Calculated properties

Zn$_\text{i}$ in zinc-blende GaAs (defect charge +2, carrier-phonon scattering not included) was studied in HSE06 (partly with r²SCAN force constants) + T-matrix and Boltzmann transport (remark: the same calculation in r2SCAN missed its lab check on dopants that give free carriers; the defect's scattering is probably a little low), where its phonon thermal conductivity at room temperature and a defect density of 1 × 10¹⁷ cm⁻³ equals 46.1 W/(m K), its κ$_{ph}$ (T = 300 K, n$_{def}$ = 1 × 10¹⁸ cm⁻³) equals 45.6 W/(m K), its lattice thermal conductivity at room temperature for a defect concentration of 1 × 10¹⁹ cm⁻³ equals 41.2 W/(m K), its phonon thermal conductivity at room temperature and a defect density of 1 × 10²⁰ cm⁻³ equals 26.2 W/(m K) and its k$_{L}$ (300 K, defect conc. 1e21 cm⁻³) equals 11.3 W/(m K).